Computed values

With r²SCAN+rVV10, we obtain for tetragonal Al2Ga2La (I4/mmm, no. 139) a field gradient Vzz at Al of -1.28 10²¹ V/m², an asymmetry η of the gradient at Al of 0.00 and a frequency of ²⁷Al's highest NQR line of 1.36 MHz.